First-principles data

Calculations on trigonal In2AlP2As (P3m1) (P = 6 GPa) with PBEsol yield a calculated E_g of 0.8 eV. Calculations on rhombohedral Na2TaNbO6 (R3) (P = 4 GPa) with WC yield a calculated E_g of 2.6 eV. Calculations on β-stannous selenide (+2% isotropic strain within the (010) plane) with PBEsol yield a calculated E_g of 0.3 eV. In the lab, unstrained SnSe (orthorhombic distorted rock salt) shows a band gap of 0.9 eV (300 K, indirect). Calculations on monoclinic ScSi2NbTe8 (Cm) with AM05 yield a calculated E_g of 0.0 eV.